monoclinic zirconia, Si-Ti pair (Si_Zr–Ti_Zr), charge 0, atom: O with 1 Si at 1.66 Å, 1 Zr at 2.20 Å and 1 Ti at 2.25 Å, 1.7 Å from the defect
functional: HSE06 ΔSCF on r2SCAN geometries
remark: such values missed their lab check
O 1s XPS chemical shift vs. the equivalent site in the defect-free crystal: 0.79 eV
O 1s BE shift referenced to the mean over O sites in the pristine host: 0.54 eV

Mo(110)/monoclinic HfO2(010)/Mo(110) stack, O atom (bonded to 4 Hf at 2.09 to 2.21 Å; 2.6 Å from the defect's centre; 4.0 Å into the monoclinic HfO2(010) from the electrode's outer plane) at interstitial O (1.5 Å outside the electrode's outer plane) in a stack
functional: LAK ΔSCF on r2SCAN geometries
remark: atoms' shifts narrowly missed their lab check; one small model of the interface; the shift's zero is unsure by a few tenths of an eV
O 1s CLS vs. the average BE 3–5.5 Å from the metal in defect-free m-HfO2(010): 0.49 eV

amorphous oxide of In and Ga in the atomic ratio 1:2, O atom (neighbours Ga at 1.83 Å (which has 4 O), In at 2.10 Å (5 O), In at 2.26 Å (5 O)), defect-free quenched configuration #4
functional: HSE06 ΔSCF on r2SCAN geometries
remark: not checked against measurements; a learned potential made the glass
O 1s binding energy relative to the average for oxygen in the defect-free film: 0.16 eV

amorphous oxide of In and Ga in the atomic ratio 2:1, hydroxyl's O at interstitial H (charge +1)
functional: LAK ΔSCF on r2SCAN geometries
remark: a learned potential made the glass; without the cell's charged background, about 0.2 eV higher per unit of positive charge; some sites include a lasting rearrangement of the glass
O 1s BE shift vs. the defect-free film's O mean (average of 33 sites): 1.57 eV
minimum ΔE_B(O 1s) over 33 sites, referenced to the mean for O in the defect-free film: 0.93 eV
XPS binding-energy shift of O 1s from the oxygen average in the defect-free film (highest value among 33 sites): 2.20 eV
avg. ΔBE(O 1s) (7 sites bonded to 2 In, vs. mean O BE of the defect-free film): 1.33 eV
ΔE_B(O 1s) averaged over the 4 sites with a first coordination shell of 2 In and 1 Ga, measured from the mean O value in the film without defects: 1.84 eV
avg. ΔBE(O 1s) (11 sites bonded to 3 In, vs. mean O BE of the defect-free film): 1.53 eV

SiO2 on 4H-SiC(1-100), O atom (bonded to 1 H at 0.96 Å and 1 Si at 1.64 Å with an angle of 114°; bonded to the added H; 1.7 Å into the amorphous SiO2 from the interface) at interstitial H (charge 0; spin moment 1 μB; 1.8 Å into the amorphous SiO2 from the interface) in a stack
functional: r2SCAN ΔSCF on HSE06 geometries
remark: atoms' shifts narrowly missed their lab check; one small model of the interface; the mean of any spin-split line; its carriers may lie in a trap of the stack's own; the H stays a proton, with its electrons on the stack's own atoms
O 1s BE shift vs. the same atom without the defect: 0.19 eV

amorphous oxide of Ga and Zn in the atomic ratio 1:5, O atom (neighbours Zn at 1.98 Å (which has 4 O), Zn at 2.00 Å (4 O), Zn at 2.03 Å (4 O), Zn at 2.04 Å (4 O)), defect-free quenched configuration #4
functional: HSE06 ΔSCF on r2SCAN geometries
remark: not checked against measurements; a learned potential made the glass
O 1s binding energy relative to the average for oxygen in the defect-free film: 0.18 eV

W(110)/monoclinic HfO2(010)/W(110) stack, O atom (bonded to 1 Si at 1.86 Å and 3 W at 2.09 to 2.31 Å; bonded to the added Si; 1.4 Å outside the electrode's outer plane) at Si on Hf's site (2.8 Å into the monoclinic HfO2(010) from the electrode's outer plane) in a stack
functional: r2SCAN ΔSCF
remark: atoms' shifts narrowly missed their lab check; one small model of the interface; includes a wider rearrangement of the stack; atoms move off their sites; the shift's zero is unsure by a few tenths of an eV
O 1s CLS vs. the average BE 3–5.5 Å from the metal in defect-free m-HfO2(010): 0.24 eV

amorphous oxide of In and Zn in the atomic ratio 1:1, O atom (neighbours Zn at 1.98 Å (which has 4 O), Zn at 1.98 Å (3 O), Zn at 2.08 Å (6 O), In at 2.23 Å (6 O); 2.5 Å from the defect) at an O vacancy holding one H (charge -1; as H on metal; the missing O was bonded to 1 In and 3 Zn; nearest metals Zn at 2.2 Å, Zn at 2.2 Å, Zn at 2.2 Å, In at 2.3 Å and Zn at 2.7 Å)
functional: LAK ΔSCF on r2SCAN geometries
remark: not checked against measurements; a learned potential made the glass; it may ionize in a larger cell; metals trap two of the electrons, and in HSE06 such forms are almost never as stable as charge +1; without the cell's charged background, about 0.2 eV higher per unit of positive charge
O 1s binding energy relative to the average for oxygen in the defect-free film: -0.03 eV

a-HfO2 on a-In2O3, O atom (bonded to 1 H at 1.02 Å and 3 In at 2.17 to 2.26 Å; bonded to the added H; 3.4 Å into the amorphous In2O3 from the interface) at an O vacancy with added 2 H (charge +4; 5.2 Å into the amorphous In2O3 from the interface) in a stack
functional: PBEsol ΔSCF on HSE06 geometries
remark: atoms' shifts narrowly missed their lab check; one small model of the interface; includes a wider rearrangement of the stack; an unsure alignment; the passivant doesn't stay bonded at the defect
ΔE_B(O 1s) referenced to the average line position inside the a-In2O3 layer without the defect: 1.21 eV
O 1s binding energy shift due to initial-state effects, relative to the line averaged over the interior of the amorphous In2O3 before the defect is introduced: 0.64 eV
screening contribution to the O 1s binding-energy shift with respect to the average inside the a-In2O3 without the defect: 0.57 eV

amorphous indium gallium zinc oxide with an atomic ratio of In:Ga:Zn = 2:1:1, O atom (neighbours Zn at 1.98 Å (which has 4 O), In at 2.11 Å (6 O), In at 2.18 Å (6 O), In at 2.19 Å (5 O); 2.28 Å from the defect) at an O vacancy (charge +2; the missing O was bonded to 3 In and 1 Zn; nearest metals In at 2.2 Å, In at 2.4 Å, In at 2.4 Å, Zn at 2.9 Å and Ga at 3.5 Å)
functional: r2SCAN ΔSCF
remark: not checked against measurements; a learned potential made the glass; includes a lasting rearrangement of the glass; without the cell's charged background, about 0.2 eV higher per unit of positive charge
O 1s binding energy relative to the average for oxygen in the defect-free film: 0.16 eV

amorphous SiO2 with 4.1 F per nm², O atom (bonded to H and P; donating an H bond to O) of intact adsorbed BuPO3H2, coverage 0.69 per nm²
functional: PBEsol ΔSCF on r2SCAN+rVV10 geometries
remark: not checked against measurements; one small patch, and a learned potential made the glass; the surface is metastable, as it has a lower form
core-level O 1s binding-energy shift (relative to O bonded to H and P in gaseous BuPO3H2): 0.25 eV

amorphous Al2O3 on amorphous InGa3Zn2O8, O atom (bonded to 1 O at 1.48 Å and 2 In at 2.07 to 2.44 Å; 2.8 Å from the defect's centre; 5.8 Å into the amorphous InGa3Zn2O8 from the other interface) at interstitial O (charge 0; 6.4 Å into the amorphous InGa3Zn2O8 from the interface) in a stack
functional: r2SCAN ΔSCF on HSE06 geometries
remark: atoms' shifts narrowly missed their lab check; one small model of the interface; includes a wider rearrangement of the stack; atoms move off their sites; a final state kept from drawing electrons into an empty level
ΔE_B(O 1s) referenced to the average line position inside the a-InGa3Zn2O8 layer without the defect: 1.48 eV

SiO2 on relaxed Si0.25Ge0.75(001), O atom (bonded to 2 Si at 1.61 Å with an angle of 135°; 3.5 Å from the defect's centre; 2.2 Å into the amorphous SiO2 from the interface) at a Ge dangling bond (backed by two Ge and one Si) with added F (charge 0; 0.2 Å into the amorphous SiO2 from the interface) in a stack
functional: PBEsol ΔSCF on HSE06 geometries
remark: atoms' shifts narrowly missed their lab check; one small model of the interface; the alloy is an ordered stand-in
O 1s BE shift vs. the same atom without the defect: -0.10 eV
initial-state part of the defect-induced O 1s BE shift (same atom, with vs. without the defect): -0.14 eV
contribution of final-state screening to the oxygen 1s XPS shift compared with the same atom without the defect: 0.04 eV

amorphous In-Zn oxide (In:Zn = 5:1), O atom (neighbours In at 2.10 Å (which has 5 O), In at 2.11 Å (6 O), In at 2.14 Å (5 O), In at 2.34 Å (6 O); 2.11 Å from the defect) at an O vacancy (charge +2; the missing O was bonded to 4 In; nearest metals In at 2.1 Å, In at 2.4 Å, In at 2.6 Å, In at 3.1 Å and In at 3.1 Å)
functional: LAK ΔSCF on r2SCAN geometries
remark: not checked against measurements; a learned potential made the glass; without the cell's charged background, about 0.2 eV higher per unit of positive charge
O 1s binding energy relative to the average for oxygen in the defect-free film: 0.74 eV

pristine p(2×2)-reconstructed Ge(100) with buckled dimers, O atom (bonded to C) of intact adsorbed CO, areal coverage of 0.78 per square nanometer
functional: r2SCAN ΔSCF on r2SCAN+rVV10 geometries
remark: not checked against measurements; less sure, as electrons probably drifted into a level that the hole pulls down
chemical shift ΔE_b of the oxygen 1s binding energy relative to oxygen bonded to carbon in CO vapour: -4.35 eV
final-state contribution to the O 1s core-level shift relative to O bonded to C in gas-phase CO: -5.09 eV

hydroxylated monoclinic HfO2(-111), with 2.3 terminal OH and 2.3 bridging OH per nm², O atom (bonded to H and C, and to Hf of the surface; donating 2 H bonds to O) of intact adsorbed 2,2,6,6-tetramethyl-3,5-heptanedione (enol), coverage 0.57 per nm²
functional: HSE06 ΔSCF on r2SCAN+rVV10 geometries
remark: not checked against measurements; at best metastable, as a reacted form is lower
core-level O 1s binding-energy shift (relative to O bonded to H and C in gaseous Hthd): 0.63 eV